## MgSi2O5(001) surface (space group Cmcm, No. 63), d_slab = 9.6 Å
r2SCAN results
surface energy σ: 0.9 J m-2

## LiCdBO3 (lithium cadmium borate) (space group P-1, No. 2), (110) facet, d_slab = 4.4 Å
HSEsol results
remark: doubtful: it includes the strain energy of another functional's geometry
surface energy σ: 0.8 J m-2

## Pt4Pd4Zn(110) surface (space group I4/mmm, No. 139), d_slab = 11.6 Å
PBEsol results
surface energy σ: 1.9 J m-2

## ordered AlP0.4Sb0.6(100) surface (space group Imm2, No. 44), d_slab = 4.2 Å
r2SCAN results
surface energy σ: 0.6 J m-2